Formula, System, Method, Remark, "log10 of the equilibrium fractional coverage of the molecular (non-dissociated) precursor state at 250 °C, ignoring its reactions"
amorphous SiO2 surface with an OH density of 4.1 nm⁻², "tricarbonyl(trimethylenemethane)ruthenium adsorbed on a full inhibitor layer of CF3COOH (bound by CF3COOH + OH* → C2O2F3* + H2O; 3.4 per nm²), 1.45 nm² cell, gas at 10 Pa", transition-state theory on rev-vdW-DF2//r2SCAN+rVV10, not checked against measurements; one patch of a glass that a learned potential made; the slab has a lower form; with estimated vibrations, -9.6